Task: estimate the HSE06-D3(BJ)//r²SCAN+rVV10 result for dicarbonyl(cyclopentadienyl)(ethyl)ruthenium adsorbed on a full inhibitor layer of bis(dimethylamino)dimethylsilane (bound by SiMe2(NMe2)2 + H* → SiC4H12N* + C2H7N; 2.1 per nm²) on amorphous SiO2 with 4.1 OH/nm² (1.45 nm² surface unit cell) (remark: not checked against measurements; one patch of a glass that a learned potential made; the slab has a lower form).
Answer: molecular E_ads, negative for exothermic adsorption -0.80 eV

Q: What does r²SCAN+rVV10 give for Mo(CO)6 adsorbed on a full inhibitor layer of pyridine (bound by pyridine → C5H4N* + ½ H2; 4.5 per nm²), less one molecule per cell, on bare TiN(100) (1.78 nm² cell) (remark: not checked against measurements; its electronic state is in doubt)?
A: The molecular E_ads, negative for exothermic adsorption is -0.52 eV.

Task: estimate the ωB97M-V//r²SCAN+rVV10 result for Mo(CO)6 adsorbed on hydroxylated monoclinic HfO2(-111), with 2.3 terminal OH and 2.3 bridging OH per nm² (1.31 nm² cell) (remark: not checked against measurements).
Answer: molecular E_ads, negative for exothermic adsorption -0.95 eV

Task: estimate the optB88-vdW//r²SCAN+rVV10 result for bis(N,N'-diisopropylacetamidinato)cobalt adsorbed on pristine Cu(111) (1.48 nm² surface unit cell) (remark: not checked against measurements; a lower, reacted state exists; the adsorbed molecule has a nearly broken bond).
Answer: molecular E_ads, negative for exothermic adsorption -1.91 eV

Q: What does RPBE//r²SCAN+rVV10 give for tris(acetylacetonato)iridium adsorbed on pristine Ru(0001) (1.57 nm² surface unit cell) (remark: not checked against measurements; crowded by its periodic images; the adsorbed molecule has a nearly broken bond)?
A: The molecular E_ads, negative for exothermic adsorption is 1.22 eV.